Simulation summary

- rock salt PbSe, V<sub>Pb</sub> (q = 0), 32-atom cell: PBE average outward displacement of the defect's nearest neighbors 0.050 angstrom, displacement d<sub>max</sub> of the most displaced host atom 0.072 angstrom
- Si2CGe (space group P3m1), neutral C vacancy (site 1 of 3), 36-atom cell: PBEsol average outward displacement of the defect's nearest neighbors -0.225 angstrom, displacement d<sub>max</sub> of the most displaced host atom 1.369 angstrom
- GeSi<sub>9</sub> (space group I-4), Si<sub>Ge</sub> (q = 0), 40-atom cell: r²SCAN average outward displacement of the defect's nearest neighbors -0.036 angstrom, displacement d<sub>max</sub> of the most displaced host atom 0.036 angstrom
- WMoSe<sub>4</sub> (space group P-6m2), W<sub>Se</sub> (q = 0) (next to 3 Mo), 24-atom cell: rev-vdW-DF2 average outward displacement of the defect's nearest neighbors -0.119 angstrom, displacement d<sub>max</sub> of the most displaced host atom 0.119 angstrom
- TiTaAl<sub>6</sub> (space group P4/mmm), V<sub>Ti</sub> (q = 0), 32-atom cell: PBE average outward displacement of the defect's nearest neighbors -0.012 angstrom, displacement d<sub>max</sub> of the most displaced host atom 0.118 angstrom
- AlPb<sub>2</sub>VO<sub>6</sub> (space group Amm2), v<sub>V</sub> (q = 0), 40-atom cell: LDA average outward displacement of the defect's nearest neighbors 0.281 angstrom, displacement d<sub>max</sub> of the most displaced host atom 0.783 angstrom
- AgCuAl (space group Imm2), Al<sub>Cu</sub> (q = 0), 27-atom cell: r²SCAN average outward displacement of the defect's nearest neighbors 0.023 angstrom, displacement d<sub>max</sub> of the most displaced host atom 0.241 angstrom
- CSi5 (space group P-6m2), neutral Si vacancy (site 4 of 5), 36-atom cell: r²SCAN average outward displacement of the defect's nearest neighbors -0.422 angstrom, displacement d<sub>max</sub> of the most displaced host atom 0.448 angstrom
- GeSi<sub>2</sub> (space group P3m1), V<sub>Si</sub> (q = 0) (next to 1 Ge and 3 Si), 24-atom cell: PBEsol average outward displacement of the defect's nearest neighbors -0.205 angstrom, displacement d<sub>max</sub> of the most displaced host atom 0.573 angstrom
- NbWSSe3 (space group P3m1), neutral Se-on-S antisite, 24-atom cell: r2SCAN+D3(BJ) average outward displacement of the defect's nearest neighbors 0.080 angstrom, displacement d<sub>max</sub> of the most displaced host atom 0.091 angstrom
- RhCo (space group P-6m2), neutral Co vacancy, under +2% of biaxial strain in the (0001) plane, 36-atom cell: PBEsol average outward displacement of the defect's nearest neighbors 0.004 angstrom, displacement d<sub>max</sub> of the most displaced host atom 0.064 angstrom
- w-BN (space group P63mc), neutral B vacancy, 48-atom cell: PBE average outward displacement of the defect's nearest neighbors 0.144 angstrom, displacement d<sub>max</sub> of the most displaced host atom 0.147 angstrom
- fluorite CaF<sub>2</sub>, V<sub>Ca</sub> (q = 0), 48-atom cell: PBEsol average outward displacement of the defect's nearest neighbors 0.149 angstrom, displacement d<sub>max</sub> of the most displaced host atom 0.149 angstrom
- WMo<sub>3</sub>Se<sub>8</sub> (space group Pmm2), Se<sub>Mo</sub> (q = 0) (site 1 of 3), 24-atom cell: rev-vdW-DF2 average outward displacement of the defect's nearest neighbors 0.105 angstrom, displacement d<sub>max</sub> of the most displaced host atom 0.176 angstrom
- B3 AlSb, V<sub>Sb</sub> (q = 0), 32-atom cell: PBE average outward displacement of the defect's nearest neighbors -0.301 angstrom, displacement d<sub>max</sub> of the most displaced host atom 0.301 angstrom
- TiCoSi (space group P31m), V<sub>Co</sub> (q = 0), 27-atom cell: PBEsol average outward displacement of the defect's nearest neighbors 0.001 angstrom, displacement d<sub>max</sub> of the most displaced host atom 0.110 angstrom
- MgAl<sub>2</sub>O<sub>4</sub> spinel, V<sub>Mg</sub> (q = 0), 28-atom cell: LDA average outward displacement of the defect's nearest neighbors 0.091 angstrom, displacement d<sub>max</sub> of the most displaced host atom 0.097 angstrom
- GeO<sub>2</sub> (space group I4<sub>1</sub>/amd), V<sub>O</sub> (q = 0), 30-atom cell: PBE average outward displacement of the defect's nearest neighbors 0.044 angstrom, displacement d<sub>max</sub> of the most displaced host atom 0.195 angstrom
- Nb2MnCoSb2 (space group R3m), neutral Nb vacancy (10-fold site), 24-atom cell: PBE average outward displacement of the defect's nearest neighbors -0.001 angstrom, displacement d<sub>max</sub> of the most displaced host atom 0.081 angstrom
- BaSrCa8 (space group P4/m), neutral Ca vacancy (next to 1 Ba, 9 Ca and 2 Sr), 30-atom cell: PBEsol average outward displacement of the defect's nearest neighbors -0.022 angstrom, displacement d<sub>max</sub> of the most displaced host atom 0.316 angstrom
- Se (space group P3<sub>1</sub>21), V<sub>Se</sub> (q = 0), 27-atom cell: PBE+D3(BJ) average outward displacement of the defect's nearest neighbors -0.118 angstrom, displacement d<sub>max</sub> of the most displaced host atom 0.153 angstrom
- WMoCuAl<sub>5</sub> (space group P4/mmm), V<sub>Cu</sub> (q = 0), 32-atom cell: PBE average outward displacement of the defect's nearest neighbors -0.021 angstrom, displacement d<sub>max</sub> of the most displaced host atom 0.025 angstrom
- HfPdNi<sub>2</sub>Ge<sub>2</sub> (space group P4mm), Ni<sub>Ge</sub> (q = 0) (next to 4 Hf, 4 Ni and 1 Pd), 24-atom cell: PBEsol average outward displacement of the defect's nearest neighbors -0.069 angstrom, displacement d<sub>max</sub> of the most displaced host atom 0.165 angstrom
- TaMoS<sub>4</sub> (space group P-6m2), V<sub>Ta</sub> (q = 0), 24-atom cell: PBE+D3(BJ) average outward displacement of the defect's nearest neighbors 0.022 angstrom, displacement d<sub>max</sub> of the most displaced host atom 0.069 angstrom
- GeSi<sub>5</sub>N<sub>8</sub> (space group I-4), V<sub>Si</sub> (q = 0) (site 1 of 2), 28-atom cell: PBE average outward displacement of the defect's nearest neighbors 0.124 angstrom, displacement d<sub>max</sub> of the most displaced host atom 0.196 angstrom
- Ta2Se (space group P4/nmm), neutral Ta vacancy (8-fold site), 24-atom cell: r2SCAN+D3(BJ) average outward displacement of the defect's nearest neighbors -0.047 angstrom, displacement d<sub>max</sub> of the most displaced host atom 0.119 angstrom
- Sr<sub>2</sub>CaO<sub>3</sub> (space group P-3m1), V<sub>O</sub> (q = 0) (next to 6 Sr), under -2.4% of biaxial strain in the (0001) plane ({111} on the underlying cubic axes), 24-atom cell: PBE average outward displacement of the defect's nearest neighbors 0.040 angstrom, displacement d<sub>max</sub> of the most displaced host atom 0.042 angstrom
- delta3-MoN, V<sub>Mo</sub> (q = 0) (site 1 of 2), 32-atom cell: PBE average outward displacement of the defect's nearest neighbors 0.001 angstrom, displacement d<sub>max</sub> of the most displaced host atom 0.132 angstrom
- ordered In$_{0.5}$Ga$_{0.5}$AlO$_3$ (space group Cm), neutral missing Al atom (v$_{\mathrm{Al}}$) (6-fold site), 30 atoms/cell: PBE average outward displacement of the defect's nearest neighbors 0.313 angstrom, displacement d<sub>max</sub> of the most displaced host atom 0.518 angstrom
- TiSn2S3Se3 (space group P3m1), neutral Se vacancy (site 1 of 3), 36-atom cell: PBE+D3(BJ) average outward displacement of the defect's nearest neighbors -0.029 angstrom, displacement d<sub>max</sub> of the most displaced host atom 0.665 angstrom
- Li<sub>2</sub>ClI (space group R-3m), V<sub>I</sub> (q = 0), 28-atom cell: PBE average outward displacement of the defect's nearest neighbors -0.397 angstrom, displacement d<sub>max</sub> of the most displaced host atom 0.399 angstrom
- Au<sub>2</sub>PbP<sub>2</sub> (space group Cmcm), V<sub>Pb</sub> (q = 0), 30-atom cell: PBE average outward displacement of the defect's nearest neighbors -0.007 angstrom, displacement d<sub>max</sub> of the most displaced host atom 0.054 angstrom